Calculations on rhombohedral TaHf2VC4 (R-3m, no. 166) with r²SCAN yield a mean atomic volume of 11.2 Å³/atom.
With DFT-LDA, we obtain for neutral interstitial W (W(i)) in trigonal ordered W0.75Mo0.25Se0.5Te1.5 (P3m1, no. 156) (36 atoms per supercell) (remark: doubtful: the cells may differ in a second way, such as a distortion that only some of them made, so their differences needn't come from the stated change) a computed energy gap between occupied and unoccupied states of 0.000 eV.
Calculations on Zr2PdGa (P4/mmm) with r2SCAN+SOC yield a formation energy of -0.61 eV per atom.
With r2SCAN+SOC, we obtain for a (010)-oriented orthorhombic Zn2AuLaSi surface (Imm2, no. 44) (12.7 Å thick film) (remark: doubtful: it includes the strain energy of another functional's geometry) a specific surface energy of 1.20 J m-2.
With N12, we obtain for a (11-20)-oriented hexagonal CuLuSi surface (P6_3/mmc, no. 194) (4.1 Å thick film) a computed band-gap energy of 0.27 eV.
With GGA-PBEsol, we obtain for tetragonal Co3Rh2 (I4/mmm, no. 139) a bulk modulus B of 247 GPa.
Calculations on a Pt-for-Co substitution (Pt(Co)) in Heusler AlCo2Ti (1/16 substitution) with r2SCAN+rVV10 yield an average DOS within approximately ±0.4 eV of the Fermi level of 0.322 states/eV per atom, a net magnetic moment of the simulation cell (spin only) of 9 Bohr magnetons and a largest on-site spin moment of 1.032 Bohr magnetons.
Calculations on trigonal Ag2Ni3Co5 (P3m1, no. 156) with PET-OMat-S (machine-learned potential) yield a c44 of 44.48 GPa and a Poisson's ratio (Voigt–Reuss–Hill average) of 0.329.
With PET-OMAD-S (machine-learned potential), we obtain for a neutral Se antisite on the Ge site (Se(Ge)) (site 5 of 5) in monoclinic SnGe5Se3Te3 (Cm, no. 8) (36-atom supercell, referenced to the pure elements) a defect formation enthalpy ΔHf of 0.95 eV.
With r²SCAN, we obtain for tetragonal Ga2Ti2Mg (P4/mbm, no. 127) a mean atomic volume of 16.8 Å³/atom.
Calculations on orthorhombic ordered CuIn0.5Ga1.5Te4 (F222, no. 22) with GGA-PBEsol yield an average DOS within approximately ±0.4 eV of the Fermi level of 0.486 states/eV per atom and a CuGa2Te4–CuIn2Te4 mixing energy (P-42m endmembers as reference) of 4.803 meV atom⁻¹.
Calculations on a (10-10)-oriented hexagonal Al3ZnTi2 surface (P6_3/mmc, no. 194) (13.3 Å thick film) with r2SCAN+rVV10 yield a work function φ of 4.23 eV.
Calculations on tetragonal Co7FeNb8Si8 (P-4m2, no. 115) (distant dopant pair) with r²SCAN yield a net magnetic moment of the simulation cell (spin only) of 2 Bohr magnetons, a largest on-site spin moment of 1.149 Bohr magnetons and an energy of the pair relative to the two isolated defects of -0.145 eV.
With r²SCAN, we obtain for monoclinic ordered ZrTa2MoSi0.5Ge1.5 (C2, no. 5) an average bond length from Si to its 10 closest atoms of 2.643 Å and an average bond length from Ge to its 10 closest atoms of 2.674 Å.
With vdW-DF-cx, we obtain for the neutral Ir vacancy (V(Ir)) in hexagonal In2PdIrMg4 (P-6m2, no. 187) (32-atom supercell, referenced to the pure elements) (remark: doubtful: it includes the strain energy of another functional's geometry) a defect formation enthalpy ΔHf of 1.53 eV.
With HSE, we obtain for a (001)-oriented orthorhombic In2PdSc surface (Cmcm, no. 63) (3.6 Å thick film) a work function φ of 3.74 eV.